crystal  symmetry  system  method  formation energy [eV/atom]  experimental value
C₄H₄O₄Br₂  C2/c  -  r²SCAN+D4  -0.65  -
LiAlV₄O₆  C2/m  -  r²SCAN+U  -2.40  -
LuHf₅  P6̄2m  -  DFT-r2SCAN  0.02  -
MgMnO₂(OH)₂  C2/c  -  DFT-PBE  -1.74  -
BiZnO₂Cl  P4mm  -  r²SCAN+rVV10  -1.52  -
ordered Sn₀.₆Ge₀.₄O₂  P4₂/mnm  -  DFT-r2SCAN  -1.81  -
PbFeF₇  P2₁  -  r²SCAN+U  -2.30  -
Zn₃In₂S₆  P3m1  spin-paired calculation  r²SCAN+rVV10  -0.81  -
CaNi4Pt4Al4  I4/mmm  -  DFT-PBE  -0.62  -
CsRb₂F₆  Immm  -  PBE0  -1.88  -
CsLaCuTe₃  Cmcm  -  r²SCAN+rVV10  -1.12  -
YBiTe₃  P3m1  -  rev-vdW-DF2  -0.81  -
Ni₆Be₃Si₂  R3̄m  -  DFT-r2SCAN  -0.47  -
HgPtF₆  R3̄  -  r²SCAN+rVV10  -1.61  -
CsFeO2  Ima2  -  DFT-HSE06  -1.74  -
PtSbS  P2₁3  -  DFT-PBE  -0.40  -
BaAl₂As₂  P6₃/mmc  -  r²SCAN+rVV10  -0.79  -
NiZnGe  Pnma  -  DFT-r2SCAN  -0.19  -
Th₃Os₃Ir₄B₂  R3m  -  DFT-r2SCAN  -0.60  -
ThFe2Co3  Cmmm  -  DFT-r2SCAN  -0.05  -
uranyl bromide (UO₂Br₂)  C2/m  -  r²SCAN+U  -2.27  UO2Br2 (phase not stated): formation enthalpy -1137.4 kJ/mol (298.15 K, solution calorimetry)
thorium germanate (ThGeO₄)  I4₁/amd  -  r²SCAN+rVV10  -3.06  -
Ra2BaTeS2  P-3m1  -  r²SCAN+rVV10  -2.21  -
Sr₂VWO₆  P2₁/c  -  r²SCAN+U  -2.85  -